Calculated properties

Hf₃Rh₂In₃ (P6̄2m), platinum on the rhodium site (Pt_Rh), 1 out of 6 by HSE (remark: doubtful) → near-Fermi-level density of states (DOS, window half-width ≈ 0.4 eV) 0.365 states/eV per atom
L12-ordered Fe₃Pt, cadmium on the platinum site (Cd_Pt), 1 out of 8 by r²SCAN → near-Fermi-level density of states (DOS, window half-width ≈ 0.4 eV) 0.823 states/eV per atom, spin polarization P close to the Fermi level -71.95 %, net spin magnetization integrated over the cell 71.42 μ_B, largest atomic spin magnetic moment 2.937 μ_B
Mg3Cu2Zn2P4 (P-3m1) by r²SCAN → near-Fermi-level density of states (DOS, window half-width ≈ 0.4 eV) 0.049 states/eV per atom
Hf₃Zn₃N (Fd3̄m), antimony on the hafnium site (Sb_Hf), 1 out of 12 by r2SCAN+SOC → near-Fermi-level density of states (DOS, window half-width ≈ 0.4 eV) 0.481 states/eV per atom
6R-tantalum diselenide, ruthenium on the tantalum site (Ru_Ta) (site 1 of 2), 1 out of 8 by rVV10 (remark: doubtful: the cells may differ in a second way, such as a distortion that only some of them made, so their differences needn't come from the stated change) → near-Fermi-level density of states (DOS, window half-width ≈ 0.4 eV) 0.468 states/eV per atom
InAl₅N₃P₃ (P3m1), neutral missing phosphorus atom (V_P) (next to 1 Al and 3 In), 48 atoms/cell by LDA → near-Fermi-level density of states (DOS, window half-width ≈ 0.4 eV) 0.095 states/eV per atom
Nb₃MoWAl (Cm) by LDA → near-Fermi-level density of states (DOS, window half-width ≈ 0.4 eV) 0.870 states/eV per atom
Ge₂Si₅C₅Sn₂ (R3m), indium on the germanium site (In_Ge) (site 2 of 2), 1 out of 6 by optPBE-vdW → near-Fermi-level density of states (DOS, window half-width ≈ 0.4 eV) 0.166 states/eV per atom
Ti₉Sc₂Al₂₅ (C2), well-separated dopants by HSE → near-Fermi-level density of states (DOS, window half-width ≈ 0.4 eV) 0.417 states/eV per atom
Ti3WAl2 (P4/mmm), neutral W vacancy, 24-atom cell by GGA-PBEsol → near-Fermi-level density of states (DOS, window half-width ≈ 0.4 eV) 0.832 states/eV per atom
CrFe4Rh (F-43m) by GAM → near-Fermi-level density of states (DOS, window half-width ≈ 0.4 eV) 1.083 states/eV per atom, spin polarization P close to the Fermi level 21.68 %, largest atomic spin magnetic moment 3.037 μ_B
RhAgP₂O₈ (C2/m), neutral missing phosphorus atom (V_P), 36 atoms/cell by r2SCAN-L → near-Fermi-level density of states (DOS, window half-width ≈ 0.4 eV) 0.337 states/eV per atom, spin polarization P close to the Fermi level 11.58 %, net spin magnetization integrated over the cell 3.123 μ_B, largest atomic spin magnetic moment 0.629 μ_B
Zr₃MoRh₂ (P4/mmm) by GGA-PBEsol → near-Fermi-level density of states (DOS, window half-width ≈ 0.4 eV) 0.690 states/eV per atom
tungsten (Im3̄m), yttrium on a lattice site (Y_W), 1 out of 32 by optB88-vdW → near-Fermi-level density of states (DOS, window half-width ≈ 0.4 eV) 0.453 states/eV per atom
1T-palladium ditelluride, selenium on the tellurium site (Se_Te), 1 out of 36 by r2SCAN+SOC → near-Fermi-level density of states (DOS, window half-width ≈ 0.4 eV) 0.478 states/eV per atom
Mn₄Co₂SiGe (P4̄m2) by r²SCAN (remark: doubtful) → near-Fermi-level density of states (DOS, window half-width ≈ 0.4 eV) 0.505 states/eV per atom, spin polarization P close to the Fermi level 75.17 %, largest atomic spin magnetic moment 3.406 μ_B
ZrSnTe₄ (Imma), neutral missing tellurium atom (V_Te) (next to 2 Sn and 1 Zr), 24 atoms/cell by HSE → near-Fermi-level density of states (DOS, window half-width ≈ 0.4 eV) 0.255 states/eV per atom
Zr₆In₂N (Fm3̄m), phosphorus on the nitrogen site (P_N), 1 out of 4 by HSE → near-Fermi-level density of states (DOS, window half-width ≈ 0.4 eV) 0.719 states/eV per atom
La₄Ga₃Sn (Pmm2), neutral missing gallium atom (V_Ga) (site 1 of 3), 32 atoms/cell by GGA-PBEsol → near-Fermi-level density of states (DOS, window half-width ≈ 0.4 eV) 1.059 states/eV per atom
Zr₇TaC₄N₄ (Pm) by HSE → near-Fermi-level density of states (DOS, window half-width ≈ 0.4 eV) 0.236 states/eV per atom
Ti₂NbCN₂ (I4/mmm), neutral carbon self-interstitial (Cᵢ), 30 atoms/cell by GGA-PBEsol → near-Fermi-level density of states (DOS, window half-width ≈ 0.4 eV) 0.349 states/eV per atom
CaCu₂O₃ (Pmmn) by BEEF-vdW → near-Fermi-level density of states (DOS, window half-width ≈ 0.4 eV) 0.287 states/eV per atom
YZr₂Zn (P4mm) by HSE → near-Fermi-level density of states (DOS, window half-width ≈ 0.4 eV) 0.785 states/eV per atom
niobium monosulfide (P3̄m1), fluorine on the sulfur site (F_S), 1 out of 18 by GFN1-xTB (tight binding) → near-Fermi-level density of states (DOS, window half-width ≈ 0.4 eV) 1.720 states/eV per atom